{"formula": "RuSbAs", "sg": "Pmn21", "case": "+1% biaxial strain in the (010) plane", "xc": "DFT-PBE", "energy relative to the unstrained cell [meV/atom]": 3.323, "mean in-plane stress, positive in tension [GPa]": 2.788}
{"formula": "NbZrCN", "sg": "R3m", "case": "+3% strain along [11-20], no Poisson relaxation", "xc": "PET-MAD-S 1.6 (machine-learned potential)", "energy relative to the unstrained cell [meV/atom]": 13.66, "uniaxial stress, positive in tension [GPa]": 11.90}
{"formula": "half-Heusler lithium zinc nitride", "case": "ε_biax = +1.6% in the (110) plane", "xc": "PW91", "energy relative to the unstrained cell [meV/atom]": 3.650, "mean in-plane stress, positive in tension [GPa]": 3.681}
{"formula": "TiSiC2", "sg": "P3m1", "case": "+4.5% strain along [1-100], no Poisson relaxation", "xc": "DFT-r2SCAN", "remark": "doubtful", "energy relative to the unstrained cell [meV/atom]": 24.57}
{"formula": "ordered Ga0.2Al0.8P", "sg": "Cm", "case": "ε_biax = +2% in the (001) plane", "xc": "PET-OMAD-S+D3(BJ) (machine-learned potential)", "energy relative to the unstrained cell [meV/atom]": 6.940, "mean in-plane stress, positive in tension [GPa]": 2.761}
{"formula": "SnHg2NiLi4", "sg": "R3m", "case": "-0.8% [0001] uniaxial strain", "xc": "PET-OMat-S (machine-learned potential)", "energy relative to the unstrained cell [meV/atom]": 0.248, "uniaxial stress, positive in tension [GPa]": -0.593}
{"formula": "Zr3La4O12", "sg": "R-3", "case": "ε_biax = +1% in the (0001) plane", "xc": "MACE-MPA-0 (machine-learned potential)", "energy relative to the unstrained cell [meV/atom]": 2.701, "mean in-plane stress, positive in tension [GPa]": 3.062}
{"formula": "awaruite (Ni3Fe)", "case": "ε_biax = -1% in the (001) plane", "xc": "CHGNet 0.3.0 (machine-learned potential)", "energy relative to the unstrained cell [meV/atom]": 0.800, "mean in-plane stress, positive in tension [GPa]": -1.152}
{"formula": "Pt7NiGe4Si4", "sg": "Pm", "case": "+1.5% biaxial strain in the (001) plane", "xc": "SevenNet-l3i5 (machine-learned potential)", "energy relative to the unstrained cell [meV/atom]": 2.497, "mean in-plane stress, positive in tension [GPa]": 1.663}
{"formula": "Zn5CdO6", "sg": "P3m1", "case": "ε_biax = -0.5% in the (0001) plane", "xc": "PET-OMat-S (machine-learned potential)", "energy relative to the unstrained cell [meV/atom]": 0.401, "mean in-plane stress, positive in tension [GPa]": -0.977}
{"formula": "CdZnSeTe", "sg": "P3m1", "case": "-3% uniaxial strain along [1-100]", "xc": "DFT-PBE", "energy relative to the unstrained cell [meV/atom]": 4.331, "uniaxial stress, positive in tension [GPa]": -1.508}
{"formula": "W3NbCN3", "sg": "Cm", "case": "ε_biax = +1.5% in the (001) plane", "xc": "MACE-MPA-0 (machine-learned potential)", "energy relative to the unstrained cell [meV/atom]": 9.501, "mean in-plane stress, positive in tension [GPa]": 9.664}